Calculated properties

| Crystal | Space group | Functional | Incompressibility [GPa] |
|---|---|---|---|
| NiCuTi4 | P4/mmm, no. 123 | MACE-MPA-0 (machine-learned potential) | 147 |